Calculations on the reaction Ru(tmm)(CO)3 → Ru(tmm)(CO)2* + CO (Ru(tmm)(CO)3 = tricarbonyl(trimethylenemethane)ruthenium) at a full inhibitor layer of benzoic acid (bound by PhCOOH + NH2* → C7H5O2* + NH3; 4.3 per nm²) on amorphous Si3N4, surface groups: 4.3 NH2/nm² + 4.3 NH/nm² (lateral cell area 1.16 nm², under 10 Pa of gas) with transition-state theory on HSE06-D3(BJ)//r2SCAN+rVV10 (remark: not checked against measurements; from a constrained structure, not a true saddle; its edge-sharing tetrahedra may be unusually reactive; one patch of a glass that a learned potential made; the slab has a lower form; with estimated vibrations) yield a base-10 logarithm of the unimolecular rate constant from the adsorbed state in s⁻¹ at 250 °C of -39.9.